First-principles data

Calculations on Ba2PdLi [R3m] with PET-OMat-S (machine-learned potential) yield a stiffness matrix element C11 of 29.81 GPa, a stiffness matrix element C12 of 11.15 GPa, a stiffness matrix element C13 of 0.15 GPa, a stiffness matrix element C33 of -0.11 GPa and a stiffness matrix element C44 of -0.26 GPa.
Calculations on CdAu2Zn [P4/mmm] with GGA-PBEsol yield an E_f of -0.16 eV/atom.
With GGA-PBEsol, we obtain for Pd2In3 [P-3m1] (-2.4% biaxial strain in the (0001) plane, other dimensions held) a density of states within about 0.2 eV of the Fermi energy of 0.271 states/eV per atom.
With GFN1-xTB (tight binding), we obtain for SnGe [P63mc] (+1% uniaxial strain along [0001], other dimensions held) a strain-induced change in total energy of 1.055 meV/atom and a uniaxial stress (+ tensile, − compressive) of 1.116 GPa.
With SevenNet-l3i5 (machine-learned potential), we obtain for Sc2S [P-3m1] an E_f of -1.21 eV/atom.
With HSE, we obtain for La2NiO2 [I4/mmm] (remark: doubtful: the cell is unstable against strain in DFT) a B_0 of 99 GPa.
With GGA-PBEsol, we obtain for CoAuIn3 [P3m1] (at 6 GPa) a ρλ along the c-axis of 30.41 10⁻¹⁶ Ω m².
Calculations on Cd3Pt4Hg [I4/mmm] with HSE yield a V/N of 17.2 A^3/atom.